Compound; Symmetry; Method; Result; measured
ZrTe4; P4/mcc, #124; Boltzmann equation in r2SCAN+rVV10; "fractional contribution of intermode tunnelling to κph at T = 300 K from the phonon Boltzmann equation in r2SCAN 1.67 %; average phonon broadening relative to mode frequency at 300 K from the BTE with the r2SCAN functional 1.31 %"; -
zircon (ZrSiO4); -; Boltzmann equation in r2SCAN; "fractional contribution of intermode tunnelling to κph at T = 300 K from the phonon Boltzmann equation in r2SCAN 1.67 %; ratio of maximum to minimum directional lattice thermal conductivity at 300 K from the Boltzmann transport equation with the r2SCAN functional 1.19; worst-direction phonon thermal conductivity kph at 300 K (Boltzmann transport, r2SCAN) 20.21 W m⁻¹ K⁻¹; average phonon broadening relative to mode frequency at 300 K from the BTE with the r2SCAN functional 0.89 %; lattice thermal conductivity (κxx + κyy + κzz)/3 at 300 K (r2SCAN, BTE) 21.50 W m⁻¹ K⁻¹; average lattice thermal conductivity at 300 K for a grain size of 20 nm (r2SCAN) 7.41 W m⁻¹ K⁻¹"; thermal conductivity 5.1 W/(m K) (zircon, 298 K)
chalcopyrite copper aluminum disulfide; -; Boltzmann equation in r2SCAN; "fractional contribution of intermode tunnelling to κph at T = 300 K from the phonon Boltzmann equation in r2SCAN 2.00 %; ratio of maximum to minimum directional lattice thermal conductivity at 300 K from the Boltzmann transport equation with the r2SCAN functional 1.03; lattice thermal conductivity along the least conductive direction at 300 K (r2SCAN) 6.90 W m⁻¹ K⁻¹; average phonon broadening relative to mode frequency at 300 K from the BTE with the r2SCAN functional 2.40 %; lattice thermal conductivity (κxx + κyy + κzz)/3 at 300 K (r2SCAN, BTE) 7.05 W m⁻¹ K⁻¹"; -
chalcopyrite MgSnAs2; I-42d, #122; Boltzmann equation in r2SCAN+rVV10; "fractional contribution of intermode tunnelling to κph at T = 300 K from the phonon Boltzmann equation in r2SCAN 0.93 %; ratio of maximum to minimum directional lattice thermal conductivity at 300 K from the Boltzmann transport equation with the r2SCAN functional 1.04; worst-direction phonon thermal conductivity kph at 300 K (Boltzmann transport, r2SCAN) 12.90 W m⁻¹ K⁻¹; average phonon broadening relative to mode frequency at 300 K from the BTE with the r2SCAN functional 0.77 %; lattice thermal conductivity (κxx + κyy + κzz)/3 at 300 K (r2SCAN, BTE) 13.07 W m⁻¹ K⁻¹"; -
Al4SiO8; C2/m, #12; Boltzmann equation in r2SCAN; "fractional contribution of intermode tunnelling to κph at T = 300 K from the phonon Boltzmann equation in r2SCAN 1.99 %; ratio of maximum to minimum directional lattice thermal conductivity at 300 K from the Boltzmann transport equation with the r2SCAN functional 2.42; worst-direction phonon thermal conductivity kph at 300 K (Boltzmann transport, r2SCAN) 17.15 W m⁻¹ K⁻¹; average phonon broadening relative to mode frequency at 300 K from the BTE with the r2SCAN functional 1.02 %; orientationally averaged κ_lat at 300 K from r2SCAN 27.78 W m⁻¹ K⁻¹"; -
BaIn4Se7; Pmn21, #31; Boltzmann equation in r2SCAN+rVV10; "fractional contribution of intermode tunnelling to κph at T = 300 K from the phonon Boltzmann equation in r2SCAN 32.18 %; ratio of maximum to minimum directional lattice thermal conductivity at 300 K from the Boltzmann transport equation with the r2SCAN functional 1.38; worst-direction phonon thermal conductivity kph at 300 K (Boltzmann transport, r2SCAN) 0.34 W m⁻¹ K⁻¹; average phonon broadening relative to mode frequency at 300 K from the BTE with the r2SCAN functional 3.67 %; lattice thermal conductivity (κxx + κyy + κzz)/3 at 300 K (r2SCAN, BTE) 0.42 W m⁻¹ K⁻¹"; -
K3MnO3; P21/c; Boltzmann equation in r2SCAN; "fractional contribution of intermode tunnelling to κph at T = 300 K from the phonon Boltzmann equation in r2SCAN 23.90 %; mean relative phonon linewidth at 300 K (r2SCAN) 3.9 %"; -
CdBe3Se4; R3m; Boltzmann equation in r2SCAN; "fractional contribution of intermode tunnelling to κph at T = 300 K from the phonon Boltzmann equation in r2SCAN 1.00 %; ratio of maximum to minimum directional lattice thermal conductivity at 300 K from the Boltzmann transport equation with the r2SCAN functional 2.35; worst-direction phonon thermal conductivity kph at 300 K (Boltzmann transport, r2SCAN) 5.76 W m⁻¹ K⁻¹; average phonon broadening relative to mode frequency at 300 K from the BTE with the r2SCAN functional 0.90 %; orientationally averaged κ_lat at 300 K from r2SCAN 11.0 W m⁻¹ K⁻¹"; -
Cu2MgSiSe4; Pmn21, #31; Boltzmann equation in r2SCAN; "fractional contribution of intermode tunnelling to κph at T = 300 K from the phonon Boltzmann equation in r2SCAN 4.00 %; ratio of maximum to minimum directional lattice thermal conductivity at 300 K from the Boltzmann transport equation with the r2SCAN functional 1.20; worst-direction phonon thermal conductivity kph at 300 K (Boltzmann transport, r2SCAN) 3.10 W m⁻¹ K⁻¹; average phonon broadening relative to mode frequency at 300 K from the BTE with the r2SCAN functional 2.30 %; orientationally averaged κ_lat at 300 K from r2SCAN 3.51 W m⁻¹ K⁻¹"; -
TiSi2O6; C2/c, #15; Boltzmann equation in r2SCAN; "fractional contribution of intermode tunnelling to κph at T = 300 K from the phonon Boltzmann equation in r2SCAN 4.41 %; ratio of maximum to minimum directional lattice thermal conductivity at 300 K from the Boltzmann transport equation with the r2SCAN functional 1.62; worst-direction phonon thermal conductivity kph at 300 K (Boltzmann transport, r2SCAN) 8.50 W m⁻¹ K⁻¹; average phonon broadening relative to mode frequency at 300 K from the BTE with the r2SCAN functional 1.21 %; orientationally averaged κ_lat at 300 K from r2SCAN 10.35 W m⁻¹ K⁻¹"; -
SnGeS4; P2/m; Boltzmann equation in r2SCAN+rVV10; "fractional contribution of intermode tunnelling to κph at T = 300 K from the phonon Boltzmann equation in r2SCAN 2.56 %; κ_lat anisotropy (most conductive over least conductive direction) at T = 300 K in r2SCAN with a dispersion correction 5.05; worst-direction phonon thermal conductivity kph at 300 K (Boltzmann transport, r2SCAN) 1.89 W m⁻¹ K⁻¹; mean relative phonon linewidth at 300 K (dispersion-corrected r2SCAN) 2.6 %; lattice thermal conductivity (κxx + κyy + κzz)/3 at 300 K (r2SCAN, BTE) 6.78 W m⁻¹ K⁻¹"; -
AgMg2GaTe4; I-42m; Boltzmann equation in r2SCAN; "fractional contribution of intermode tunnelling to κph at T = 300 K from the phonon Boltzmann equation in r2SCAN 2.73 %; ratio of maximum to minimum directional lattice thermal conductivity at 300 K from the Boltzmann transport equation with the r2SCAN functional 1.01; worst-direction phonon thermal conductivity kph at 300 K (Boltzmann transport, r2SCAN) 2.70 W m⁻¹ K⁻¹; average phonon broadening relative to mode frequency at 300 K from the BTE with the r2SCAN functional 1.55 %; lattice thermal conductivity (κxx + κyy + κzz)/3 at 300 K (r2SCAN, BTE) 2.71 W m⁻¹ K⁻¹"; -
ZnGaPS; R3m, #160; Boltzmann equation in r2SCAN; "fractional contribution of intermode tunnelling to κph at T = 300 K from the phonon Boltzmann equation in r2SCAN 0.32 %; ratio of maximum to minimum directional lattice thermal conductivity at 300 K from the Boltzmann transport equation with the r2SCAN functional 1.09; worst-direction phonon thermal conductivity kph at 300 K (Boltzmann transport, r2SCAN) 30.35 W m⁻¹ K⁻¹; average phonon broadening relative to mode frequency at 300 K from the BTE with the r2SCAN functional 1.22 %; orientationally averaged κ_lat at 300 K from r2SCAN 31.2 W m⁻¹ K⁻¹"; -
CdInAlTe4; I-4, #82; Boltzmann equation in r2SCAN+rVV10; "fractional contribution of intermode tunnelling to κph at T = 300 K from the phonon Boltzmann equation in r2SCAN 1.14 %; ratio of maximum to minimum directional lattice thermal conductivity at 300 K from the Boltzmann transport equation with the r2SCAN functional 1.05; worst-direction phonon thermal conductivity kph at 300 K (Boltzmann transport, r2SCAN) 2.84 W m⁻¹ K⁻¹; average phonon broadening relative to mode frequency at 300 K from the BTE with the r2SCAN functional 0.99 %; lattice thermal conductivity (κxx + κyy + κzz)/3 at 300 K (r2SCAN, BTE) 2.93 W m⁻¹ K⁻¹"; -
Al5P3Se3; Pmm2; Boltzmann equation in r2SCAN; "fractional contribution of intermode tunnelling to κph at T = 300 K from the phonon Boltzmann equation in r2SCAN 0.68 %; ratio of maximum to minimum directional lattice thermal conductivity at 300 K from the Boltzmann transport equation with the r2SCAN functional 2.45; worst-direction phonon thermal conductivity kph at 300 K (Boltzmann transport, r2SCAN) 10.03 W m⁻¹ K⁻¹; average phonon broadening relative to mode frequency at 300 K from the BTE with the r2SCAN functional 0.49 %; lattice thermal conductivity (κxx + κyy + κzz)/3 at 300 K (r2SCAN, BTE) 15.69 W m⁻¹ K⁻¹; average lattice thermal conductivity at 300 K for a grain size of 20 nm (r2SCAN) 4.3 W m⁻¹ K⁻¹"; -
InS (indium monosulfide); P63/mmc, #194; Boltzmann equation in r2SCAN+rVV10; "fractional contribution of intermode tunnelling to κph at T = 300 K from the phonon Boltzmann equation in r2SCAN 0.00 %; ratio of maximum to minimum directional lattice thermal conductivity at 300 K from the Boltzmann transport equation with the r2SCAN functional 7.17; worst-direction phonon thermal conductivity kph at 300 K (Boltzmann transport, r2SCAN) 2.20 W m⁻¹ K⁻¹; average phonon broadening relative to mode frequency at 300 K from the BTE with the r2SCAN functional 0.70 %; lattice thermal conductivity (κxx + κyy + κzz)/3 at 300 K (r2SCAN, BTE) 11.23 W m⁻¹ K⁻¹"; -
BaSr3Zr4Se12; Pm, #6; Boltzmann equation in r2SCAN; "fractional contribution of intermode tunnelling to κph at T = 300 K from the phonon Boltzmann equation in r2SCAN 18.03 %; ratio of maximum to minimum directional lattice thermal conductivity at 300 K from the Boltzmann transport equation with the r2SCAN functional 2.78; worst-direction phonon thermal conductivity kph at 300 K (Boltzmann transport, r2SCAN) 0.87 W m⁻¹ K⁻¹; mean relative phonon linewidth at 300 K (r2SCAN) 2.7 %; orientationally averaged κ_lat at 300 K from r2SCAN 1.42 W m⁻¹ K⁻¹"; -
Ga5As3Te3; Pmm2, #25; Boltzmann equation in r2SCAN+rVV10; "fractional contribution of intermode tunnelling to κph at T = 300 K from the phonon Boltzmann equation in r2SCAN 0.97 %; mean relative phonon linewidth at 300 K (dispersion-corrected r2SCAN) 0.7 %"; -
Cu2MgSiSe2S2; C2, #5; Boltzmann equation in r2SCAN; "fractional contribution of intermode tunnelling to κph at T = 300 K from the phonon Boltzmann equation in r2SCAN 2.45 %; ratio of maximum to minimum directional lattice thermal conductivity at 300 K from the Boltzmann transport equation with the r2SCAN functional 1.19; worst-direction phonon thermal conductivity kph at 300 K (Boltzmann transport, r2SCAN) 4.08 W m⁻¹ K⁻¹; average phonon broadening relative to mode frequency at 300 K from the BTE with the r2SCAN functional 2.85 %; lattice thermal conductivity (κxx + κyy + κzz)/3 at 300 K (r2SCAN, BTE) 4.48 W m⁻¹ K⁻¹"; -
AgMgGaTe3; Cm, #8; Boltzmann equation in r2SCAN+rVV10; "fractional contribution of intermode tunnelling to κph at T = 300 K from the phonon Boltzmann equation in r2SCAN 3.11 %; κ_lat anisotropy (most conductive over least conductive direction) at T = 300 K in r2SCAN with a dispersion correction 1.5; vdW-corrected r2SCAN phonon thermal conductivity κph in the direction of poorest heat conduction at 300 K 1.68 W m⁻¹ K⁻¹; mean relative phonon linewidth at 300 K (dispersion-corrected r2SCAN) 2.6 %; lattice thermal conductivity (κxx + κyy + κzz)/3 at 300 K (r2SCAN, BTE) 1.98 W m⁻¹ K⁻¹"; -
cristobalite-type boron arsenate; -; Boltzmann equation in r2SCAN; "fractional contribution of intermode tunnelling to κph at T = 300 K from the phonon Boltzmann equation in r2SCAN 0.26 %; ratio of maximum to minimum directional lattice thermal conductivity at 300 K from the Boltzmann transport equation with the r2SCAN functional 1.19; worst-direction phonon thermal conductivity kph at 300 K (Boltzmann transport, r2SCAN) 35.66 W m⁻¹ K⁻¹; mean relative phonon linewidth at 300 K (r2SCAN) 0.7 %; orientationally averaged κ_lat at 300 K from r2SCAN 40.28 W m⁻¹ K⁻¹"; -
ThRhSb; F-43m, #216; Boltzmann equation in r2SCAN; "fractional contribution of intermode tunnelling to κph at T = 300 K from the phonon Boltzmann equation in r2SCAN 2.55 %; ratio of maximum to minimum directional lattice thermal conductivity at 300 K from the Boltzmann transport equation with the r2SCAN functional 1.00; worst-direction phonon thermal conductivity kph at 300 K (Boltzmann transport, r2SCAN) 3.80 W m⁻¹ K⁻¹; average phonon broadening relative to mode frequency at 300 K from the BTE with the r2SCAN functional 1.54 %; orientationally averaged κ_lat at 300 K from r2SCAN 3.8 W m⁻¹ K⁻¹"; -
Y4Te7; P-42m, #111; Boltzmann equation in r2SCAN+rVV10; "fractional contribution of intermode tunnelling to κph at T = 300 K from the phonon Boltzmann equation in r2SCAN 6.30 %; average phonon broadening relative to mode frequency at 300 K from the BTE with the r2SCAN functional 1.09 %"; -
Te2O5 (ditellurium pentoxide); P21, #4; Boltzmann equation in r2SCAN; "fractional contribution of intermode tunnelling to κph at T = 300 K from the phonon Boltzmann equation in r2SCAN 3.22 %; lattice thermal conductivity anisotropy κ_max/κ_min at 300 K (r2SCAN) 3.08; lattice thermal conductivity along the least conductive direction at 300 K (r2SCAN) 2.94 W m⁻¹ K⁻¹; mean relative phonon linewidth at 300 K (r2SCAN) 1.6 %; lattice thermal conductivity (κxx + κyy + κzz)/3 at 300 K (r2SCAN, BTE) 6.33 W m⁻¹ K⁻¹"; -